{"formula": "F6 In1 K1 Ni1", "sg": "#163", "xc": "r²SCAN+U", "3d orbital population per Ni atom (occupied states)": 8.1, "band center ε_3d − E_VBM of occupied Ni states [eV]": -1.32, "2p orbital population per F atom (occupied states)": 5.7, "band center ε_2p − E_VBM of occupied F states [eV]": -2.49}
{"formula": "Sr2Al7Ge", "sg": "P4mm", "xc": "r²SCAN", "interband imaginary permittivity ε″ at 3 eV": 22, "interband imaginary permittivity ε″ at 5 eV": 4.3}